compound & system & theory & result \\
\hline
intermediate in the aqueous cleavage of the Si-C bond of Si(OH)3-CH3 (a cluster model of a low-k organosilicate) by HF & 4 further explicit waters, etchant at 1 mol/L, associative path; at this point: adduct & ωB97M-V/SMD//B3LYP-D4 & bond order (Wiberg) of the Si–C linkage to the departing fragment 0.78; IAO partial charge of the central Si 1.84 e; IAO charge on the leaving C -0.93 e; Wiberg bond order of the new Si–F bond 0.50 \\
the second transition state in the aqueous cleavage of the Si-C bond of SiF3-CH2NH2 (a cluster model of a low-k film, as made or after a plasma) by F⁻ & 3 further explicit waters, etchant at 1 mol/L, associative path; at this point: Si-F forms & ωB97M-V/SMD//B3LYP-D4 & bond order (Wiberg) of the Si–C linkage to the departing fragment 0.69; IAO partial charge of the central Si 1.88 e; IAO charge on the leaving C -0.56 e; Wiberg bond order (WBO) of the forming silicon–fluorine bond 0.15 \\
the intermediate in the aqueous cleavage of the Si-C bond of Si(OH)3-CH2F (a cluster model of a low-k film, as made or after a plasma) by water & 3 further explicit waters, in pure water, associative path; at this point: adduct & ωB97M-V/SMD//B3LYP-D4 & bond order (Wiberg) of the Si–C linkage to the departing fragment 0.72; IAO partial charge of the central Si 1.77 e; IAO charge on the leaving C -0.38 e \\
second transition state in the aqueous cleavage of the Si-C bond of Si(OH)3-CF3 (a cluster model of a low-k film, as made or after a plasma) by OH⁻ & 3 further explicit waters, etchant at 1 mol/L, associative path; at this point: Si-C breaks and H transfer & ωB97M-V/SMD//B3LYP-D4 & bond order (Wiberg) of the Si–C linkage to the departing fragment 0.17; IAO partial charge of the central Si 1.88 e; IAO charge on the leaving C 0.36 e \\
intermediate, Si-C cleavage in Si(OH)$_{3}$-CH$_{3}$ by HF$_{2}$⁻ (aq), low-k OSG cluster model & 4 further explicit waters, etchant at 1 mol/L, associative path; at this point: adduct & ωB97M-V/SMD//B3LYP-D4 & bond order (Wiberg) of the Si–C linkage to the departing fragment 0.76; IAO partial charge of the central Si 1.82 e; IAO charge on the leaving C -0.93 e; Wiberg bond order of the new Si–F bond 0.45 \\
first transition state in the aqueous oxidation of the Si-C bond of Si(OH)2F-CH2SiH3 (a cluster model of SiC or SiCO) by H2SO5 & 3 further explicit waters, etchant at 1 mol/L, its parts already together, multistep oxidation; at this point: Si-O forms and H transfer & ωB97M-V/SMD//B3LYP-D4 & bond order (Wiberg) of the Si–C linkage to the departing fragment 0.77; IAO partial charge of the central Si 1.84 e; IAO charge on the leaving C -1.12 e; Wiberg bond order (WBO) of the forming silicon–oxygen bond 0.31 \\
intermediate in the aqueous cleavage of the Si-C bond of SiF3-CH2F (a cluster model of a low-k film, as made or after a plasma) by water & 3 further explicit waters, in pure water, associative path; at this point: adduct & ωB97M-V/SMD//B3LYP-D4 & bond order (Wiberg) of the Si–C linkage to the departing fragment 0.72; IAO partial charge of the central Si 1.92 e; IAO charge on the leaving C -0.40 e; Wiberg bond order of the new Si–O bond 0.67 \\
the second transition state in the aqueous cleavage of the Si-C bond of SiF3-CH2SiH3 (a cluster model of SiC or SiCO) by two HF & 3 further explicit waters, etchant at 1 mol/L, its parts already together, associative path; at this point: Si-F forms, Si-C breaks and H transfer & ωB97M-V/SMD//B3LYP-D4 & bond order (Wiberg) of the Si–C linkage to the departing fragment 0.51; IAO partial charge of the central Si 2.03 e; IAO charge on the leaving C -1.10 e; Wiberg bond order (WBO) of the forming silicon–fluorine bond 0.04 \\